compound  symmetry  system  experiment  theory  result
AsHf2KO6  Amm2  -  -  GGA-PBEsol  m_h* (harmonic average over directions) 1.839 mₑ
C10H10F6ClN2P  C2/m  +3% shear strain between [100] and [010]  -  HSE06+D3  m_h* (harmonic average over directions) 7.210 mₑ; E(ε) − E(0) 0.117 meV per atom; shear stress τ 0.038 GPa
RbCN  R3m  -  -  DFT-LDA  m_h* (harmonic average over directions) 2.333 mₑ
3R-molybdenum diselenide  -  -  MoSe2 (phase not stated): hole mass 0.75 m_e (monolayer, spin-resolved, heavier of two spin-split valence bands)  LDA (VWN)  m_h* (harmonic average over directions) 1.010 mₑ